Computed values

| Formula | Symmetry | Method | Calculated band gap [eV] |
|---|---|---|---|
| monoclinic FeV2O10P2 | P2_1/c | HSE | 2.33 |